Calculated properties

At the r2SCAN+rVV10 level, the reaction [C2H5O]* + Hf(MeCp)2Me(OMe) → Me* + [C2H5O]Hf(MeCp)2(OMe) (Hf(MeCp)2Me(OMe) = methoxo(methyl)bis(methylcyclopentadienyl)hafnium) at a full inhibitor layer of ethanol (bound by EtOH → C2H5O* + ½ H2; 5.7 per nm²), less one molecule per cell, on bare ruthenium(0001) (1.57 nm² of surface per supercell) (remark: an unconfirmed saddle) shows a length of the reacting Hf–O bond in the transition-state structure of 2.89 Å, a length of the reacting Hf–C bond in the transition-state structure of 2.81 Å, a length of the reacting C–Ru bond in the transition-state structure of 3.40 Å and a length of the reacting O–Ru bond in the transition-state structure of 2.14 Å.